DFT results

Crystal; Symmetry; System; Theory; Remark; Result; experiment
cubic HoCdMnScO6; #216; -; r2SCAN+U; -; atomic volume 11.3 Å3/atom; -
ZnAl2Se4; P-42m; -; r2SCAN meta-GGA; -; net spin moment 0.00 Bohr magnetons per atom; -
tetragonal Cr2OsO6; #136; -; r2SCAN+U; -; "shear modulus of elasticity 111 GPa; tensile modulus 288 GPa"; -
rhombohedral Mn2BeC; #166; -; r2SCAN meta-GGA; -; net spin moment 1.18 Bohr magnetons per atom; -
trigonal HfMnNiZn2Ge4; #156; -; r2SCAN meta-GGA; -; "decomposition energy (negative if stable) 42 meV atom⁻¹; density of states at the Fermi energy 0.15 per eV per atom"; -
hexagonal CoGeMoSe6; #186; -; r2SCAN+rVV10; -; "highest magnetic moment on any atom 1.07 Bohr magnetons; magnetization 0.00 T; absolute spin polarisation at the Fermi level 0.00 %; E(lowest non-FM order) − E(FM) -35 meV per magnetic atom"; -
Co2Ni4B; P21/c; -; r2SCAN meta-GGA; the magnetic order is undecided; "highest magnetic moment on any atom 2.00 Bohr magnetons; magnetization 0.79 T; absolute spin polarisation at the Fermi level 46 %; E(lowest non-FM order) − E(FM) 0.0 meV per magnetic atom"; -
cubic Ti2VN4; #227; -; r2SCAN meta-GGA; -; "shear modulus of elasticity 122 GPa; tensile modulus 317 GPa"; -
tetragonal Pb2ZrTiO6; #99; -; r2SCAN meta-GGA; -; bulk modulus B 108 GPa; PbZr0.5Ti0.5O3 (alloy): bulk modulus 76 GPa (ceramic, sample possibly porous)
γ′-Fe3PtN; -; (111) slab; r2SCAN meta-GGA; -; specific surface energy 1.99 J/m²; -
orthorhombic Ti3ZnN; #63; (010) slab; r2SCAN meta-GGA; -; specific surface energy 1.94 J/m²; -
beta-Ca2SiO4; #14; -; r2SCAN meta-GGA; -; "calculated density 3.33 g/cc; cohesive energy E_c 6.20 eV atom⁻¹"; density 3.31 g/cm³ (β (larnite), X-ray density)
tetragonal Ni2Pd6Ag; #139; -; r2SCAN meta-GGA; -; "highest magnetic moment on any atom 1.11 Bohr magnetons; magnetization 0.32 T; absolute spin polarisation at the Fermi level 57 %; E(lowest non-FM order) − E(FM) 6 meV per magnetic atom"; -
orthorhombic Ba2WS5; #63; -; r2SCAN meta-GGA; -; atomic volume 27.5 Å3/atom; -
ZrRuP2; C2/m; -; r2SCAN+rVV10; -; "calculated density 6.74 g/cc; decomposition energy (negative if stable) 288 meV atom⁻¹; cohesive energy E_c 5.77 eV atom⁻¹; density of states at the Fermi energy 0.15 per eV per atom"; -
tetragonal ThFe; #141; -; r2SCAN meta-GGA; -; net spin moment 0.00 Bohr magnetons per atom; -
ZrNiSi; Pnma; -; r2SCAN meta-GGA; -; bulk modulus B 173 GPa; -
monoclinic Zn2Au2O3; #13; -; r2SCAN meta-GGA; -; "calculated density 10.13 g/cc; decomposition energy (negative if stable) 39 meV atom⁻¹; cohesive energy E_c 3.56 eV atom⁻¹; density of states at the Fermi energy 0.08 per eV per atom"; -
Ni2Pd4Cu3; I4/mmm; -; r2SCAN meta-GGA; -; "shear modulus of elasticity 51 GPa; tensile modulus 139 GPa"; -
tetragonal LaPtPO; #139; -; r2SCAN+rVV10; -; net spin moment 0.00 Bohr magnetons per atom; -
orthorhombic Y2MoO7; #71; -; r2SCAN+rVV10; -; atomic volume 12.6 Å3/atom; -
orthorhombic YIn3O6; #26; -; r2SCAN meta-GGA; -; atomic volume 12.7 Å3/atom; -
tetragonal MnNbN; #129; -; r2SCAN meta-GGA; -; atomic volume 11.7 Å3/atom; -
K4BN2Cl; P63/mmc; -; r2SCAN meta-GGA; -; "calculated density 1.70 g/cc; decomposition energy (negative if stable) 95 meV atom⁻¹; cohesive energy E_c 3.45 eV atom⁻¹"; -
orthorhombic VOBr; #59; -; HSE06 hybrid DFT; -; calculated E_gap 2.80 eV; -
monoclinic Cu6B12O25; #5; -; r2SCAN+U; -; net spin moment 0.00 Bohr magnetons per atom; -
monoclinic NbGa3B2; #5; -; r2SCAN meta-GGA; -; atomic volume 14.4 Å3/atom; -
triclinic CaCu4O3; #2; -; r2SCAN meta-GGA; -; ΔH_f -1.08 eV atom⁻¹; -
orthorhombic NiPd5In2; #65; -; r2SCAN meta-GGA; -; net spin moment 0.00 Bohr magnetons per atom; -
Pd2C; Pnnm; -; r2SCAN meta-GGA; -; atomic volume 12.5 Å3/atom; -
LaHf4Mo2; P4/nmm; -; r2SCAN meta-GGA; the magnetic order is undecided; net spin moment 0.10 Bohr magnetons per atom; -
tetragonal MnRuAs; #129; -; r2SCAN meta-GGA; -; net spin moment 0.00 Bohr magnetons per atom; MnRuAs (Fe2P type, P-62m): saturation moment per atom 1.3 μB